Simulation summary

[HSE] AlTeI7 (Pc, monoclinic): calculated E_gap = 2.51 eV
[HSE] Ba2CuZn2Sb3 (P63/mmc, hexagonal): calculated E_gap = 0.00 eV
[r²SCAN+rVV10] CsC (Pnma): calculated E_gap = 3.35 eV
[HSE] LiLu2SbO6 (P21/c): calculated E_gap = 5.84 eV
[HSE] KNaSO4 (Cc): calculated E_gap = 6.89 eV
[HSE] InGaS2 (Pmn21, orthorhombic): calculated E_gap = 2.78 eV
[r²SCAN+rVV10] VFe3Ni4 (I4/mmm, tetragonal): calculated E_gap = 0.00 eV
[r²SCAN] ScFe4Si8 (I4/mmm): calculated E_gap = 0.00 eV
[r²SCAN+rVV10] Li2CdCl4 (Pc, monoclinic): calculated E_gap = 4.71 eV
[HSE] fluoroperovskite CsCaF3: calculated E_gap = 9.25 eV
[HSE] aragonite-type SrCO3: calculated E_gap = 6.45 eV
[HSE] NaLi3(SO4)2 (P1): calculated E_gap = 7.53 eV
[r²SCAN+rVV10] IrSiS3 (R-3): calculated E_gap = 1.10 eV
[HSE] Bi2ScGaO6 (R3, rhombohedral): calculated E_gap = 4.20 eV
[r²SCAN+rVV10] M-type LuTaO4 (C2/c, monoclinic): calculated E_gap = 4.59 eV
[r²SCAN] theta-Al2O3 (C2/m, monoclinic): calculated E_gap = 5.57 eV [observed: band gap = 7.4 eV (θ)]